Computed values

| Formula | Symmetry | System | Theory | Remark | Result |
|---|---|---|---|---|---|
| ordered AlAs₀.₇₅Sb₀.₂₅ | R3m, no. 160 | +1% biaxial strain in the (0001) plane | r²SCAN | - | computed E_g 1.03 eV |
| ordered Cd₀.₅Zn₀.₅Se | P3m1, no. 156 | +1% biaxial strain in the (0001) plane, other dimensions held | Stillinger-Weber (force field) | - | min. optical phonon freq. at Γ (imag. as negative) 73.20 1/cm |
| GeSi₂ | P3̄m1, no. 164 | - | PBEsol | - | min. optical phonon freq. at Γ (imag. as negative) 71.27 1/cm |
| TiWO₅ | I4mm, no. 107 | on the lattice of SnWO5 | vdW-DF-cx | doubtful | electron band mass 0.40 m_e |
| KH₂PO₃S | Cm, no. 8 | +3% biaxial strain in the (100) plane | PBEsol | without LO-TO splitting | top zone-centre optical mode 2337 1/cm |
| AuGaGeSe4 | I-4 | +4.5% shear strain between [001] and [100] | HSE06@PBE | - | computed E_g 1.19 eV |
| AlAgCu₂ | P3̄m1, no. 164 | - | PBEsol | - | min. optical phonon freq. at Γ (imag. as negative) 73.44 1/cm |
| MoRu | R3̄m, no. 166 | - | vdW-DF-cx | - | formation energy from the elements 0.13 eV/atom |